Computed values

Formula  System  Method  Result
Ag substituting for Ti at the (011) twin boundary in C54 TiSi2  0.88 solute atoms per nm², with a the shortest axis and c the longest  r2SCAN  closest Ag-Si approach 2.74 Å; closest Ag-Ti approach 3.09 Å; Bader charge of the Ag solute -0.16 e; additional expansion perpendicular to the boundary plane vs. the clean boundary 0.02 Å
Ag substituting for Si at the Σ11 (113)[1-10] symmetric tilt grain boundary in fluorite CoSi2  1.07 solutes per nm² of boundary  r2SCAN  closest Ag-Si approach 2.47 Å; closest Ag-Co approach 2.58 Å; additional expansion perpendicular to the boundary plane vs. the clean boundary 0.06 Å